Computed values

| compound | symmetry | case | functional | remark | surface energy [J/m²] |
|---|---|---|---|---|---|
| BeNiTa | No. 129 | (111) slab | r2SCAN meta-GGA | - | 2.5 |
| Pd3Pb3Bi4 | R-3 | (10-10) surface | r2SCAN+rVV10 | perhaps lowered by a distortion | 0.6 |
| KO₃V | No. 57 | (130) slab | r2SCAN meta-GGA | - | 0.3 |
| C₁₆Si₁₅Ti | No. 217 | (211) slab | r2SCAN meta-GGA | may be polar | 3.6 |
| V2O5 | C2/m | (20-1) surface | r2SCAN+U+rVV10 | - | 0.5 |
| HgTe₄Zn₃ | No. 121 | (102) slab | r2SCAN+rVV10 | - | 0.4 |
| BCuGaO₆P | No. 9 | (021) slab | r2SCAN meta-GGA | - | 0.7 |
| beta-O₄SiSr₂ | No. 14 | (100) slab | r2SCAN meta-GGA | - | 1.0 |
| CdMg₂Sb₂ | No. 73 | (110) slab | r2SCAN meta-GGA | may be polar | 0.6 |
| Ir6BeGa4Al | P21 | (031) surface | r2SCAN meta-GGA | - | 2.0 |
| LaO₃Y | No. 5 | (101̄) slab | r2SCAN meta-GGA | - | 1.4 |
| BiP₉ | No. 4 | (010) slab | r2SCAN meta-GGA | - | 0.0 |